Calculations on Mo1 Pd1 Si1 (space group F-43m, cubic) with MACE-MPA-0 (machine-learned potential) yield a lowest zone-centre optic mode frequency (negative when imaginary) of 218.3 1/cm. With RPBE, we obtain for zinc-blende ZnO (-2% biaxial strain in the (111) plane) a lowest zone-centre optic mode frequency (negative when imaginary) of 358.2 1/cm. With PET-OMat-S+D3(BJ) (machine-learned potential), we obtain for Hg2 Se1 Te1 (space group P-4m2, tetragonal) a lowest zone-centre optic mode frequency (negative when imaginary) of 16.14 1/cm. With PET-OMAD-S (machine-learned potential), we obtain for Ni2PAs (space group P-6m2) (+3% biaxial strain in the (0001) plane) a lowest zone-centre optic mode frequency (negative when imaginary) of 102.7 1/cm. With MACE-MPA-0 (machine-learned potential), we obtain for Al1 As4 Ga3 (space group P3m1, trigonal) a lowest zone-centre optic mode frequency (negative when imaginary) of 49.14 1/cm. Calculations on Cd1 Te2 Zn1 (space group P3m1, trigonal) with DFT-PBE yield a lowest zone-centre optic mode frequency (negative when imaginary) of 33.78 1/cm. Calculations on Al5 P1 Sb4 (space group R3m, rhombohedral) with PET-OMat-S (machine-learned potential) yield a lowest zone-centre optic mode frequency (negative when imaginary) of 38.39 1/cm. Calculations on beta-MoSi2 (space group P6222) with PET-MAD-S 1.6 (machine-learned potential) yield a lowest zone-centre optic mode frequency (negative when imaginary) of 195.2 1/cm. With PW91, we obtain for a freestanding sheet of molybdenum ditelluride a lowest zone-centre optic mode frequency (negative when imaginary) of 113.8 1/cm. Calculations on Al2 As1 Sb1 (space group R3m, rhombohedral) (+1.6% biaxial strain in the (10-10) plane) with DFT-PBE yield a lowest zone-centre optic mode frequency (negative when imaginary) of 61.15 1/cm. Calculations on In1 N8 Sc7 (space group Cmmm, orthorhombic) with PET-MAD-S 1.6 (machine-learned potential) yield a lowest zone-centre optic mode frequency (negative when imaginary) of 131.8 1/cm. With PET-OMat-S (machine-learned potential), we obtain for Fe3 Pd3 Pt2 (space group P-4m2, tetragonal) a lowest zone-centre optic mode frequency (negative when imaginary) of 80.30 1/cm. Calculations on thallium bismuth telluride (space group R-3m, rhombohedral) with DFT (r2SCAN) yield a lowest zone-centre optic mode frequency (negative when imaginary) of 41.81 1/cm. Calculations on Au1 In1 Se1 Te1 (space group P3m1, trigonal) with SevenNet-l3i5 (machine-learned potential) yield a lowest zone-centre optic mode frequency (negative when imaginary) of 18.63 1/cm. With DFT-PBE, we obtain for Sc3InN4 (space group Pm-3m) (-1.6% biaxial strain in the (001) plane) a lowest zone-centre optic mode frequency (negative when imaginary) of 149.3 1/cm. Calculations on Al2 P1 Sb1 (space group R3m, rhombohedral) (at 1 GPa) with PBE+D3 yield a lowest zone-centre optic mode frequency (negative when imaginary) of 70.03 1/cm.